| Crystal | Symmetry | System | Method | Remark | Mean electron effective mass [electron masses] |
|---|---|---|---|---|---|
| SiCO₄ | C222₁ | - | PBEsol | - | 0.57 |
| MgZnSiO4 | I212121 | - | PBEsol | - | 0.37 |
| PtPdSe₂TeS | - | 2D sheet | r²SCAN | - | 1.00 |
| ordered In₀.₅Al₀.₅N | Cm | - | PBE | - | 0.17 |
| KCuS₂ | Cmcm | - | PBEsol+D3(BJ) | - | 0.63 |
| TaSbNbAsO₁₀ | Amm2 | - | r²SCAN | - | 1.12 |
| CuTe2Cl | P21/c | sheet, 2 layers | LDA | - | 2.72 |
| MoSeTe | P-3m1 | sheet, 1 layer | rev-vdW-DF2 | doubtful | 0.64 |
| ZrMoTeO₈ | P3m1 | - | PBE+D3(BJ) | doubtful | 3.67 |
| ZrTiSn₂S₈ | P2 | - | PBE+D3(BJ) | doubtful: the gap is so narrow that the bands may be inverted | 0.69 |
| ScGaO₃ | R32 | - | PBEsol | - | 0.42 |
| 3R-tungsten disulfide | R3m | - | PBE+D3(BJ) | - | 0.53 |
| Cs3RbH4 | Pm-3m | - | PBEsol | - | 0.46 |
| HfSSe | C2/m | - | PBE+D3(BJ) | doubtful | 0.43 |
| Cd₄Zn₂Te₃S₃ | C2 | - | PBEsol | - | 0.08 |
| ordered GeS₀.₂₅Te₀.₇₅ | Pm | - | r2SCAN+rVV10 | doubtful: the gap is so narrow that the bands may be inverted | 0.22 |